Simulation summary

beta-Si3N4 in P63/m, As on Si's site, charge 0, spin 1/2, about Cs symmetry, nucleus: N with 2 Si at 1.75 Å and 1 As at 1.85 Å, 1.85 Å from the atom with the most spin
functional: r2SCAN on HSE06 geometries
remark: this charge is never the stable one
CQ(¹⁴N): -3.28 MHz
spin density integrated over the atom's Voronoi cell: 0.026 electrons